rev-vdW-DF2//r2SCAN+rVV10 predicts that the reaction Cl* → Cl(g) (desorption of a radical) at a surface As atom on otherwise clean AlAs(001)-c(4×4)β (a neighbouring As bears nothing, the dimer is the middle one of its block, 1.28 nm² cell) (remark: not checked against measurements; includes a rearrangement of the surface; the surface rearranged as it relaxed) has an E_des of 1.96 eV. RPBE//r2SCAN+rVV10 predicts that the reaction Al(CH3)2* → AlCH3* + CH3(g) (desorption of a radical) at a surface As atom on otherwise clean AlAs(110) (1.36 nm² cell) (remark: not checked against measurements) has an E_des of 2.52 eV. RPBE//r2SCAN+rVV10 predicts that the reaction In(CH3)2* → InCH3* + CH3(g) (desorption of a radical) at a surface Sb atom on GaSb (110) surface, otherwise clean (1.58 nm² surface cell) (remark: not checked against measurements) has an E_des of 1.40 eV. RPBE//r2SCAN+rVV10 predicts that the reaction Ga(CH3)2* → GaCH3* + CH3(g) (desorption of a radical) at a surface As atom on InAs (110) surface, otherwise clean (1.57 nm² surface cell) (remark: not checked against measurements; includes a rearrangement of the surface) has an E_des of 2.30 eV. r2SCAN+rVV10 predicts that the reaction CH3* → CH3(g) (desorption of a radical) at a surface Al atom on otherwise clean AlSb(110) (a neighbouring Sb bears nothing, 1.61 nm² cell) (remark: not checked against measurements) has an E_des of 1.77 eV. RPBE//r2SCAN+rVV10 predicts that the reaction CH3* → CH3(g) (desorption of a radical) at a surface N atom on otherwise H-terminated InN(000-1) (three-quarters of the surface atoms H-terminated, an adjacent N among them, A = 1.30 nm² per cell) (remark: not checked against measurements) has an E_des of 3.21 eV.